Formula, Symmetry, Method, Wavenumber of the highest-lying longitudinal polar phonon [cm⁻¹]
Ca2CoTaO6, P21/m, r²SCAN+U and HSE06, 769
GeSi3O8, P3221, r2SCAN meta-GGA, 1202